- Zr<sub>2</sub>Ta<sub>2</sub>C<sub>3</sub> (0001) [R-3m], sites: 2: RPA, on RPBE's structures adsorption energy of CO in the RPA -2.21 eV
- Pt<sub>2</sub>PbSn [P-6m2]: DFT-r2SCAN net magnetic moment 0.0 μB per atom
- BaPtSi [Cmce]: DFT-r2SCAN formation energy -1.0 eV per atom
- ilmenite-type ZnGeO<sub>3</sub> (0001), against: InP: HSE06, as a correction to r²SCAN+rVV10 ionisation energy by HSE06 7.52 eV, electron affinity by HSE06 3.08 eV
- Cd2SnO4 [Pbca]: DFT-r2SCAN formation energy -1.5 eV per atom
- AlZr4N3 [P63/mmc]: DFT-r2SCAN bulk modulus 190 GPa
- MoTeO<sub>6</sub> [R-3]: DFT-r2SCAN volume 12 Å³ per atom
- Ag<sub>2</sub>Hg<sub>2</sub>SiSe<sub>3</sub>S<sub>2</sub> [C2]: DFT-r2SCAN calculated least direct gap 0.69 eV
- Mo<sub>15</sub>N<sub>16</sub> (110) [Cm]: DFT-r2SCAN surface energy 2.2 J/m²
- TlErZnS<sub>3</sub> (11-20) [R3m]: HSE06, with the vacuum from r²SCAN+rVV10 (remark: 4f levels left out) ionisation energy by HSE06 at the most stable face 5.12 eV
- Sn3Ge19Si4 [R3]: DFT-HSE06 calculated least direct gap 1.07 eV, calculated band gap with spin-orbit coupling 0.76 eV
- SrCu2Al2 [I4/mmm], (114) surface: DFT-r2SCAN work function 3.3 eV
- La<sub>2</sub>NiHfO<sub>6</sub> (11-2) [P2<sub>1</sub>/c]: r²SCAN+U ionization potential 5.6 eV
- LiGeSi<sub>3</sub>As<sub>4</sub> [Cm]: r²SCAN+rVV10 net magnetic moment 0.0 μB per atom
- AlTi2Se4 [Fd-3m]: r²SCAN+rVV10 net magnetic moment 0.0 μB per atom
- Bi2SiO5 [Cmc21]: DFT-HSE06 net magnetic moment 0.0 μB per atom
- Sc<sub>2</sub>InGe<sub>2</sub> (310) [P4/mbm]: DFT-r2SCAN work function 3.8 eV
- L10 MnIr: DFT-r2SCAN bulk modulus 225 GPa
- Ag<sub>2</sub>Nb<sub>13</sub>S<sub>24</sub> [P3m1]: DFT-r2SCAN shear modulus 25 GPa, Young's modulus 65 GPa
- Ag11V4O16 [P-1]: DFT-r2SCAN density 6.00 g/cm³, energy above competing phases 11 meV/atom, cohesive energy 4.37 eV/atom, states at Fermi level 0.24 per eV per atom
- LiMgZn<sub>12</sub>AlGeF<sub>32</sub> [P1]: r²SCAN+rVV10 energy above competing phases 36 meV/atom
- Ba<sub>3</sub>Sr<sub>9</sub>Bi<sub>4</sub>I<sub>6</sub>Br<sub>6</sub> [C2]: DFT-HSE06 calculated least direct gap 2.11 eV, density 4.43 g/cm³
- Se<sub>2</sub>S<sub>7</sub> [P3<sub>1</sub>]: r²SCAN+rVV10 density 2.42 g/cm³, energy above competing phases 39 meV/atom, cohesive energy 2.95 eV/atom
- Ca<sub>2</sub>Pd<sub>5</sub>Cu<sub>5</sub> [Pmmm]: DFT-r2SCAN formation energy -0.4 eV per atom